First-principles data

## InGaZnO4 (amorphous, low density, 5.24 g/cm³), In atom (bonded to 5 O; 2.85 Å from the defect) at interstitial H (charge -1; as H on metal; nearest metals In at 1.8 Å, In at 2.9 Å, Zn at 3.3 Å, In at 3.4 Å and Zn at 3.5 Å)
LAK on r²SCAN geometries results
remark: such values missed their lab check, which had only other elements; a learned potential made the glass; usually not the lowest form at this charge
C_Q (e²qQ/h) of ¹¹⁵In: 292 MHz

## SiO2(101) surface (α-cristobalite) bearing 4.9 OH/nm² as single silanols, reaction O-H* + SiMe3Cl + NMe3 → O-SiMe3* + NMe3·HCl (first ligand exchange), 1.63 nm² cell
HSE06-D3(BJ)//r²SCAN+rVV10 results
remark: not checked against measurements
co-adsorption energy of the two molecules in the initial state, with negative values meaning binding: -1.56 eV
energy change on going from the separated reactants to the separated products: -1.02 eV
E(separated products, best site found) − E(separated reactants): -1.11 eV
ΔE_rxn from the separated reactants to the adsorbed products, prior to desorption: -1.50 eV
desorption energy E_des (gaseous product): 0.47 eV

## the aqueous cleavage of the Si-N bond of Si(NH2)(OH)2-NHSiH3 (a cluster model of silicon nitride) by OH⁻, 3 further explicit waters, etchant at 1 mol/L, associative path
ωB97M-V/C-PCM//B3LYP-D4 results
remark: this method missed its lab check
Gibbs energy ΔG at 25 °C of the third intermediate (an adduct) referenced to infinitely separated reactants: -4.7 kJ/mol
G_rel of the 4th intermediate (adduct, 25 °C, separated reactants as reference): 50.3 kJ/mol
free energy of the product complex with respect to the isolated reactants at 25 °C: -27.7 kJ/mol

## hydroxylated β-Ga2O3(010), with 5.8 terminal OH and 5.8 bridging OH per nm², Hf atom (in Cl3Hf; bonded to 3 Cl, and to 3 O of the surface) of the adsorbed product of the step O-H* + HfCl4 → O-HfCl3* + HCl, coverage 0.73 per nm²
r²SCAN ΔSCF on r²SCAN+rVV10 geometries results
remark: not checked against measurements; the product may have lower forms; less sure for a transition metal in a compound
Hf 4f7/2 chemical shift referenced to the hafnium atom bonded to 4 Cl in the free HfCl4 molecule: -1.88 eV
initial-state Hf 4f7/2 chemical shift referenced to Hf bonded to 4 Cl atoms in the free HfCl4 molecule: -0.83 eV
screening contribution to the Hf 4f7/2 binding energy shift with respect to Hf bound to 4 Cl atoms in gaseous HfCl4: -1.05 eV

## pristine (100) surface of TiN, reaction MoO2Cl2 → MoO2Cl* + Cl* at a full inhibitor layer of 3-hexyne (bound by hexyne → C6H9* + ½ H2; 2.8 per nm²), less one molecule per cell,, 1.78 nm² cell
optB88-vdW//r²SCAN+rVV10 results
remark: not checked against measurements; its electronic state is in doubt
transition-state energy referenced to the reactants at infinite separation: -3.16 eV
reaction barrier from the adsorbed state: 0.63 eV
inhibitor-induced shift in transition-state energy (inhibited minus uninhibited surface, each at its best site): 0.32 eV
E(adsorbed products) − E(separated reactants): -3.17 eV

## AlF3 (amorphous), reaction Al* + 3 F* + H(Me2amd)(g) → Al vacancy + AlF2(Me2amd)(g) + HF(g) (Me2amd = N,N'-dimethylacetamidinate) at a top Al atom (originally bonded to 5 F), 1.39 nm² cell
rev-vdW-DF2//r²SCAN+rVV10 results
remark: r2SCAN+rVV10 missed its lab check on which materials etch; one site of one small amorphous model
ΔE_rxn per atom removed (overall reaction): 3.33 eV

## bare Ru(0001), reaction [C2H3O2]* + Ru(dmbd)(CO)3 → [C2H3O2]Ru(dmbd)(CO)2* + CO (Ru(dmbd)(CO)3 = tricarbonyl(2,3-dimethylbutadiene)ruthenium) at a full inhibitor layer of acetic acid (bound by AcOH → C2H3O2* + ½ H2; 7.6 per nm²), less one molecule per cell,, 1.57 nm² cell
optB88-vdW//r²SCAN+rVV10 results
remark: not checked against measurements
ΔEr for non-interacting reactants going to non-interacting products: 1.31 eV

## gaseous GeFI3, name: fluorotriiodogermane
ωB97M-V//ωB97X-D3(BJ) results
weight of I-centered 5p orbitals in the vertical-ionization hole orbital: 100 %
RMS radius of the orbital vacated by vertical ionization: 2.4 angstrom

## amorphous In-Zn oxide (In:Zn = 1:3), hydroxyl's O at interstitial H (charge -1; with two electrons trapped on metals)
LAK on r²SCAN geometries results
remark: such values missed their lab check; a learned potential made the glass; most sites may ionize in a larger cell; some sites include a lasting rearrangement of the glass; most sites are probably less stable than at charge +1
average absolute ¹⁷O quadrupole coupling constant C_Q for 16 sites: 5.07 MHz
min abs(C_Q) of ¹⁷O over 16 sites: 2.06 MHz
upper end of the range of ¹⁷O C_Q magnitudes across 16 sites: 6.72 MHz
variability (1 SD) in the magnitude of the ¹⁷O QCC (C_Q) across 16 sites: 1.31 MHz
absolute value of C_Q(¹⁷O), averaged over the 8 sites with 1 In + 2 Zn coordination: 5.02 MHz
size of the quadrupole coupling C_Q of ¹⁷O (mean over the 3 sites where it's bonded to 3 Zn): 4.77 MHz

## electron-induced dipolar dissociation of gaseous (CF3)2CHOH into CF3CHOH⁺ and CF3⁻, parent molecule: hexafluoroisopropanol
CCSD(T)//ωB97X-D3(BJ) results
remark: not checked against measurements
reaction threshold energy from thermochemistry at 0 K: 10.30 eV

## bare W(110), dichlorobis(cyclopentadienyl)hafnium adsorbed on a full inhibitor layer of acetylacetone (enol) (bound by Hacac → C5H7O2* + ½ H2; 2.7 per nm²), 1.48 nm² cell
r²SCAN+rVV10 results
remark: not checked against measurements
adsorption energy for molecular (undissociated) adsorption, negative if favorable: -0.54 eV

## Si–O bond-breaking step in the wet etching of SiO2 (modeled by the SiF3-OSiH3 cluster) by aqueous HF with HCl, 3 further explicit waters, etchant at 1 mol/L, its parts already together, associative path
ωB97M-V/SMD//B3LYP-D4 results
remark: this method missed its lab check
Gibbs free energy barrier at 25 °C (largest rise from the reactants or any preceding minimum): 39.9 kJ/mol
log10 of the Eyring rate constant per bond (s⁻¹) at 25 °C and 1 M preassociated etchant: 5.8

## amorphous In-Ga oxide (In:Ga = 1:1), O atom (bonded to 3 In and 1 Ga; 3.34 Å from the defect) at interstitial H (charge +1; as a hydroxyl; nearest metals In at 2.7 Å, In at 2.7 Å, In at 2.9 Å, Ga at 2.9 Å and In at 3.0 Å)
DFT-r2SCAN results
remark: not checked against measurements; a learned potential made the glass; without the cell's charged background, about 0.2 eV higher per unit of positive charge; with the core hole its sign may differ
initial-state oxygen 1s core-electron binding energy minus its mean value in the film without defects: 0.68 eV
O 1s binding energy shift in the initial-state approximation, relative to the same atom without the defect: 0.04 eV

## MoOCl4 adsorbed on bare Ir(111), coverage 0.98 per nm², intact
rev-vdW-DF2 results
remark: the same calculation in r2SCAN+rVV10 missed its lab check; partly dissociated, with a bond stretched by over 18%; at best metastable, as a reacted form is lower in r2SCAN+rVV10
adsorption energy (negative if bound): -2.90 eV

## gaseous SiH(OH)2, name: hydridodihydroxosilicon
ωB97M-V without VV10//ωB97X-D3(BJ) results
total dipole moment: 1.78 D

## the reaction Mo(acac)2* + O* → Mo(CH3C(O)CHC(CH2)O)(acac)* + OH* on Mo(321), acac: acetylacetonate
rev-vdW-DF2 results
C–H distance in the transition state, breaking bond: 1.40 angstrom
H-O bond length in the transition state (forming bond): 1.21 angstrom
magnitude of the imaginary vibrational wavenumber at the saddle point, slab kept rigid: 1294 cm^-1
net Bader charge on the adsorbate in the activated complex: -3.13 e
ZPE correction to Ea,fwd: -0.13 eV

## Ag at the Σ9 (114)[1-10] symmetric tilt grain boundary in fcc Cu, one solute atom per 1.08 nm²
DFT-r2SCAN results
remark: only its sign was checked against measurements
Δ(2γ_int) per solute atom in the Rice-Wang model, solute at its most stable site on either fracture surface (negative = embrittling): -0.27 eV
Δ(2γ_int), solute at its most stable site on either fracture surface: -0.04 J m-2

## 2H-AlN, V_Al-mediated Sn_Al diffusion, path: the lowest for long-range travel within one plane, charge -2
DFT-HSE06 results
remark: not checked against measurements
activation barrier for hopping: 2.71 eV

## FeSi-type CoSi, point defect P_Si
DFT-PBEsol results
remark: not checked against measurements
defect relaxation volume: -0.8 Å^3
strain derivative of the formation energy under tensile biaxial strain in the (001) plane: 15 meV/%
slope of defect formation energy vs. axial tensile strain, uniaxial stress in the [100] direction: 5 meV/%

## SiF3N(CH3)2 adsorbed on Mo/Si-terminated tetragonal MoSi2(110)
detailed balance with unit sticking on r²SCAN+rVV10//rev-vdW-DF2 results
remark: the same calculation in rev-vdW-DF2 missed its lab check on binding energies
log10 of the thermal desorption rate constant k_des in s⁻¹ at 200 °C: 9.9
log10 of the thermal desorption rate constant k_des in s⁻¹ at 300 °C: 11.3
log10 of the thermal desorption rate constant k_des in s⁻¹ at 400 °C: 12.3

## gas-phase dissociative electron attachment e⁻ + InCl2(dmae) → InCl(dmae) + Cl⁻, dmae: 2-dimethylaminoethoxo
r²SCAN-D4//ωB97X-D3(BJ) results
remark: not checked against measurements
reaction threshold energy from thermochemistry at 0 K: 0.39 eV

## amorphous mixed oxide of indium, gallium and zinc in the atomic proportions 2:1:1, O atom (bonded to 3 In and 1 Ga; 3.43 Å from the defect) at interstitial H (charge +1; as a hydroxyl; nearest metals In at 2.5 Å, Ga at 2.7 Å, In at 2.7 Å, In at 2.8 Å and In at 3.1 Å)
LAK on r²SCAN geometries results
remark: such values missed their lab check; a learned potential made the glass
¹⁷O NMR quadrupolar coupling parameter C_Q: -2.44 MHz

## free-standing Hf0.5Zr0.5O2 slab (parent phase: non-polar orthorhombic Pbcn, orientation: (010), cation layers: 6), indexed on a 4.9 × 5.7 × 5.2 Å cell, Hf and Zr in alternate planes, with 1 H2O taken up on each face per 26 Å² cell
r²SCAN+rVV10 results
remark: not checked against measurements; it may have no barrier to the lower form; sensitive to the arrangement of H; only metastable
average bond length d_avg of O coordinated to 2 metal atoms at the surface with higher E_vac: 1.97 angstrom
avg. O Bader charge (bound to 2 cations, higher-E_vac face): -1.25 e
average bond length d_avg of O coordinated to 3 metal atoms at the surface with higher E_vac: 2.11 angstrom
avg. O Bader charge (bound to 3 cations, higher-E_vac face): -1.34 e
⟨d(OH–cation)⟩ for OH bound to 1 cation (higher-vacuum-level surface): 2.04 angstrom
mean q_Bader of OH bound to 1 cation (face with higher E_vac): -0.66 e

## Cl-doped β-Ga2O3 (C2/m, 5.56% of O sites substituted, 3.2×10²¹ cm⁻³), periodic array of neutral dopants, site beside 3 Ga (1 of them tetrahedral), at the undoped r2SCAN lattice, no spin-orbit coupling
LAK on r²SCAN geometries results
remark: not checked against measurements
height of the Fermi level above the conduction band bottom for rigid-band doping of the pure crystal to the same free-electron density: 1.880 eV
DOS at the Fermi level in the rigid-band approximation (undoped host, same electron density): 3.6e+21 per eV per cm³

## the gas-phase dissociation BF3 → BF2 + F
CCSD(T)//ωB97X-D3(BJ) results
remark: not checked against measurements
bond dissociation energy at 0 K: 7.32 eV

## Sn-alloyed SrTiO3 perovskite with 3 Sn on the Ti sublattice per 8 formula units, one quasi-random cell, stress-free, space group P1, pseudocubic axes a ≤ b ≤ c
r²SCAN+rVV10 results
remark: not checked against measurements
a: 3.938 angstrom
b-axis length: 3.939 angstrom
cell parameter along the c axis: 3.974 angstrom
Vf.u.: 61.65 Å^3
mean angle subtended at a shared anion by adjacent octahedral cations: 166.9 °
maximum deviation of the cell angles from 90°: 0.2 °

## amorphous Si3N4 with surface densities of 4.3 NH2 and 4.3 NH per nm², reaction NH2* + aniline → NHPh* + NH3, 1.16 nm² cell, gas at 10 Pa
transition-state theory on optB88-vdW//r²SCAN+rVV10 results
remark: r2SCAN+rVV10 missed its lab check on sticking probabilities; its edge-sharing tetrahedra may be unusually reactive; one patch of a glass that a learned potential made; the slab has a lower form; with estimated vibrations
log10 of the back-reaction rate constant in s⁻¹ at 250 °C: -3.4
log10 of the reactive sticking coefficient at 250 °C: -13.8

## Si(100)-(2×1):F with one F per dimer Si atom, one impact of a neutral 50 eV Ar atom, incident along the normal, on a line that passes 1.31 Å from Si 2.5 Å below the top and 0.63 Å from Si 3.9 Å below the top, slab at 0 K, depths below the host's highest atom, negative above it
r²SCAN molecular dynamics results
remark: one trajectory, not a mean
net potential-energy increase ΔEp after 0.8 fs: -0.02 eV
net potential-energy increase ΔEp after 5 fs: 0.07 eV
net potential-energy increase ΔEp after 9.2 fs: 0.49 eV
net potential-energy increase ΔEp after 13.4 fs: 1.31 eV
net potential-energy increase ΔEp after 17.7 fs: 1.55 eV
net potential-energy increase ΔEp after 21.9 fs: 1.26 eV

## 4H-SiC (P63mc), interstitial Zn, 4H polytype, charge +2, no free-carrier scattering, 1e20 defects/cm³
r²SCAN + T-matrix and Boltzmann transport results
remark: this method missed its lab check on dopants that give free carriers; the defect's scattering is probably a little low
average rate of phonon scattering by defects at 2 THz: 0.59 ns⁻¹
average rate of phonon scattering by defects at 3 THz: 4.5 ns⁻¹
average rate of phonon scattering by defects at 4 THz: 34 ns⁻¹
average rate of phonon scattering by defects at 6 THz: 270 ns⁻¹
average rate of phonon scattering by defects at 8 THz: 92 ns⁻¹
average rate of phonon scattering by defects at 12 THz: 130 ns⁻¹

## isolated neutral Sc–Rb atom pair, lowest electronic state found, classical scattering by the repulsive part of the potential, Sc striking Rb at rest, by laboratory energy
scalar-relativistic r²SCAN results
remark: not checked against measurements
nuclear contribution to the stopping cross section at 153 eV: 300 eV Å²
nuclear contribution to the stopping cross section at 458 eV: 526 eV Å²
nuclear contribution to the stopping cross section at 1526 eV: 866 eV Å²
nuclear contribution to the stopping cross section at 4578 eV: 1250 eV Å²

## amorphous Ta2O5 surface with an OH density of 4.7 nm⁻², reaction O-H* + AlMe3 → O-AlMe2* + CH4 (first ligand exchange), 1.27 nm² cell
HSE06-D3(BJ)//r²SCAN+rVV10 results
remark: r2SCAN+rVV10 missed its lab check on barriers; one patch of a glass that a learned potential made
energy barrier measured from the adsorbed state: 0.42 eV
apparent barrier referenced to separated reactants: -1.47 eV
reverse activation barrier measured from the adsorbed final state: 1.66 eV

## cyclo[C(CH2CH3)(SiH3)CHCHCHCH] adsorbed on Ni-terminated δ-Ni2Si(100) (axes b < a < c)
RPBE//rev-vdW-DF2 results
remark: the same calculation in rev-vdW-DF2 missed its lab check on binding energies
adsorption Gibbs free energy ΔG_ads(T, p) at T = 200 °C and p = 10 Pa, harmonic approximation: 0.07 eV
adsorption Gibbs free energy ΔG_ads(T, p) at T = 300 °C and p = 10 Pa, harmonic approximation: 0.39 eV
adsorption Gibbs free energy ΔG_ads(T, p) at T = 400 °C and p = 10 Pa, harmonic approximation: 0.71 eV